Calculations on InZn2LiS4 [I-42m] with r2SCAN yield a density of 3.77 g/cm^3, a decomposition energy ΔE_d (compound minus competing phases) of 9 meV atom⁻¹ and a crystal binding energy relative to isolated atoms of 3.39 eV atom⁻¹.

Calculations on nickel trifluoride [C2/c] with r2SCAN+U yield a density of 4.50 g/cm^3, a decomposition energy ΔE_d (compound minus competing phases) of 18 meV atom⁻¹ and an electronic DOS g(E_F) of 0.03 per eV per atom.

Calculations on Sc2Cu3YS6 [Pnma] with r2SCAN yield a density of 4.09 g/cm^3, a decomposition energy ΔE_d (compound minus competing phases) of 13 meV atom⁻¹ and a crystal binding energy relative to isolated atoms of 4.98 eV atom⁻¹.

Calculations on Ir3La6O [Cmc2_1] with r2SCAN yield a density of 8.37 g/cm^3, a decomposition energy ΔE_d (compound minus competing phases) of 19 meV atom⁻¹, a crystal binding energy relative to isolated atoms of 5.97 eV atom⁻¹ and an electronic DOS g(E_F) of 0.67 per eV per atom.

Calculations on Fe2MoB2 [P4/mbm] with r2SCAN yield a density of 7.81 g/cm^3, a decomposition energy ΔE_d (compound minus competing phases) of 25 meV atom⁻¹, a crystal binding energy relative to isolated atoms of 5.80 eV atom⁻¹ and an electronic DOS g(E_F) of 0.41 per eV per atom.

Calculations on yttrium indium oxide [P6_3cm] with r2SCAN yield a density of 5.97 g/cm^3, a decomposition energy ΔE_d (compound minus competing phases) of 4 meV atom⁻¹ and a crystal binding energy relative to isolated atoms of 5.87 eV atom⁻¹.

Calculations on AgZn2Al [Pmm2] with r2SCAN yield a density of 7.20 g/cm^3, a decomposition energy ΔE_d (compound minus competing phases) of 49 meV atom⁻¹, a crystal binding energy relative to isolated atoms of 2.34 eV atom⁻¹ and an electronic DOS g(E_F) of 0.23 per eV per atom.

With r2SCAN+rVV10, we obtain for Ba2OTe [P4/nmm] a density of 5.48 g/cm^3, a decomposition energy ΔE_d (compound minus competing phases) of -47 meV atom⁻¹ and a crystal binding energy relative to isolated atoms of 4.97 eV atom⁻¹.

Calculations on Zr2TlC [R-3m] with r2SCAN yield a density of 8.95 g/cm^3, a decomposition energy ΔE_d (compound minus competing phases) of 16 meV atom⁻¹, a crystal binding energy relative to isolated atoms of 6.01 eV atom⁻¹ and an electronic DOS g(E_F) of 0.28 per eV per atom. Experimentally, Zr2TlC (M2AX (211 MAX phase), P63/mmc) has a density of 9.17 g/cm³ (theoretical density from lattice parameters).

Calculations on Ni6Sc12Ge [Im-3] with r2SCAN yield a density of 4.48 g/cm^3, a decomposition energy ΔE_d (compound minus competing phases) of 31 meV atom⁻¹, a crystal binding energy relative to isolated atoms of 4.63 eV atom⁻¹ and an electronic DOS g(E_F) of 1.16 per eV per atom.

With r2SCAN+rVV10, we obtain for Sc2NaAsS2 [R-3m] a density of 3.43 g/cm^3 and a crystal binding energy relative to isolated atoms of 4.98 eV atom⁻¹.

With r2SCAN, we obtain for Hf3LiN4 [I4/mmm] a density of 11.21 g/cm^3, a decomposition energy ΔE_d (compound minus competing phases) of 15 meV atom⁻¹ and an electronic DOS g(E_F) of 0.13 per eV per atom.

With r2SCAN, we obtain for InY2SbO7 [Imma] a density of 6.18 g/cm^3, a decomposition energy ΔE_d (compound minus competing phases) of -4 meV atom⁻¹ and a crystal binding energy relative to isolated atoms of 5.77 eV atom⁻¹.

With r2SCAN, we obtain for Cu3SeS2 [R-3m] a density of 5.15 g/cm^3, a decomposition energy ΔE_d (compound minus competing phases) of 2 meV atom⁻¹, a crystal binding energy relative to isolated atoms of 3.61 eV atom⁻¹ and an electronic DOS g(E_F) of 0.65 per eV per atom.

Calculations on RuSn3S4 [P6_3mc] with r2SCAN yield a density of 4.78 g/cm^3 and a crystal binding energy relative to isolated atoms of 3.98 eV atom⁻¹.

With r2SCAN+rVV10, we obtain for Y4BiPdTe3 [R3m] a density of 6.93 g/cm^3, a decomposition energy ΔE_d (compound minus competing phases) of 126 meV atom⁻¹, a crystal binding energy relative to isolated atoms of 4.84 eV atom⁻¹ and an electronic DOS g(E_F) of 0.46 per eV per atom.

Calculations on Co2AgLiO4 [P6_3/mmc] with r2SCAN+U yield a density of 6.54 g/cm^3 and a decomposition energy ΔE_d (compound minus competing phases) of 3 meV atom⁻¹.

Calculations on Bi4Cu3La3 [I-43d] with r2SCAN yield a density of 9.35 g/cm^3 and a crystal binding energy relative to isolated atoms of 4.03 eV atom⁻¹.

With r2SCAN, we obtain for V2Nb2SrO11 [Cc] a density of 3.89 g/cm^3, a decomposition energy ΔE_d (compound minus competing phases) of -3 meV atom⁻¹ and a crystal binding energy relative to isolated atoms of 6.32 eV atom⁻¹.

Calculations on W3Ta2Si10 [I4/mmm] with optB88-vdW yield a density of 9.29 g/cm^3, a decomposition energy ΔE_d (compound minus competing phases) of 28 meV atom⁻¹ and an electronic DOS g(E_F) of 0.20 per eV per atom.

Calculations on Ir2Bi5O12 [C2/m] with r2SCAN yield a density of 9.79 g/cm^3, a decomposition energy ΔE_d (compound minus competing phases) of 47 meV atom⁻¹, a crystal binding energy relative to isolated atoms of 4.27 eV atom⁻¹ and an electronic DOS g(E_F) of 0.24 per eV per atom.

With r2SCAN, we obtain for Pd8YCa7 [Pm-3m] a density of 5.90 g/cm^3, a decomposition energy ΔE_d (compound minus competing phases) of 3 meV atom⁻¹, a crystal binding energy relative to isolated atoms of 3.92 eV atom⁻¹ and an electronic DOS g(E_F) of 0.29 per eV per atom.

Calculations on spinel Rh2MgO4 with r2SCAN+U yield a density of 6.26 g/cm^3.

With HSE06, we obtain for SmLaO2Te [I4mm] a density of 6.99 g/cm^3 and a decomposition energy ΔE_d (compound minus competing phases) of 7 meV atom⁻¹.

With r2SCAN, we obtain for Al6Mn3C2 [I4/mmm] a density of 4.23 g/cm^3, a crystal binding energy relative to isolated atoms of 4.36 eV atom⁻¹ and an electronic DOS g(E_F) of 0.377 per eV per atom.

Calculations on LaCa2Na5N2 [P3m1] with vdW-DF-cx yield a density of 2.07 g/cm^3, a decomposition energy ΔE_d (compound minus competing phases) of 38 meV atom⁻¹ and an electronic DOS g(E_F) of 0.35 per eV per atom.

With r2SCAN+rVV10, we obtain for AlLiRbF5 [C2/c] a density of 3.46 g/cm^3, a decomposition energy ΔE_d (compound minus competing phases) of 26 meV atom⁻¹ and a crystal binding energy relative to isolated atoms of 4.88 eV atom⁻¹.

With r2SCAN, we obtain for Co4FeMn4Ti3Ge4 [R3m] a density of 8.13 g/cm^3, a decomposition energy ΔE_d (compound minus competing phases) of 163 meV atom⁻¹, a crystal binding energy relative to isolated atoms of 4.40 eV atom⁻¹ and an electronic DOS g(E_F) of 0.37 per eV per atom.

With r2SCAN+rVV10, we obtain for CdCaSi2As4 [I-4] a density of 4.37 g/cm^3, a decomposition energy ΔE_d (compound minus competing phases) of 102 meV atom⁻¹ and a crystal binding energy relative to isolated atoms of 3.56 eV atom⁻¹.

With r2SCAN, we obtain for BeHfSiO5 [P1] a density of 5.62 g/cm^3, a decomposition energy ΔE_d (compound minus competing phases) of 210 meV atom⁻¹ and a crystal binding energy relative to isolated atoms of 6.75 eV atom⁻¹.

Calculations on Ti9SiO20 [Cmmm] with r2SCANh yield a density of 4.29 g/cm^3 and a decomposition energy ΔE_d (compound minus competing phases) of 49 meV atom⁻¹.

Calculations on orthorhombic TiY2O5 with r2SCAN yield a density of 4.74 g/cm^3, a decomposition energy ΔE_d (compound minus competing phases) of -20 meV atom⁻¹ and a crystal binding energy relative to isolated atoms of 7.13 eV atom⁻¹.